First-principles data

HSE03 predicts that a sheet of Br₃CdCl₃Ti (remark: doubtful: it includes the strain energy of another functional's geometry) has an alloy formation energy referenced to the corresponding CdTiCl₆ and CdTiBr₆ sheets of -2.463 meV atom⁻¹.